According to r2SCAN+rVV10 with HSE06's edges, CrB-type ScSi (space group Cmcm) (partner: GaN(10-10), face: (1 1 1)) has a Schottky barrier for electrons against GaN(10−10) by r2SCAN+rVV10 with HSE06's edges of 1.03 eV and a Schottky barrier for holes against GaN(10−10) by r2SCAN+rVV10 with HSE06's edges of 2.22 eV.
At the r2SCAN+rVV10 level, LaOBr (space group P4/nmm) shows a bulk modulus of 59 GPa.